Formula; Symmetry; Method; Minimum optical phonon frequency ω_min at the Γ point (imaginary modes negative) [cm-1]
Li2Ba2PBi; P-6m2, hexagonal; PET-OMat-S (machine-learned potential); 56.88
NbRh4Al; F-43m, cubic; HSE06; -145.7
Sc2MnRu3; P-3m1, trigonal; PET-OMat-S (machine-learned potential); 139.6
VRuCo2; P4/mmm; r2SCAN; 182.5
AuIn3As2S2; P-4m2, tetragonal; vdW-DF-C09; -28.00
NaSeO4; P-1, triclinic; MACE-MPA-0 (machine-learned potential); 76.96
AuGaSnSe4; I-4, tetragonal; MACE-MPA-0 (machine-learned potential); 24.74
PdAgZnTl; F-43m, cubic; PET-OMat-S (machine-learned potential); 74.71
Mo3Co3Ag2; Pmm2, orthorhombic; SevenNet-l3i5 (machine-learned potential); 52.53
Nb11Ru; Immm; MACE-MPA-0 (machine-learned potential); 112.7
Tl2PdS2; Cmc21, orthorhombic; PET-OMat-S (machine-learned potential); 10.78
LuCr2AlO6; R3, rhombohedral; PBEsol; 149.7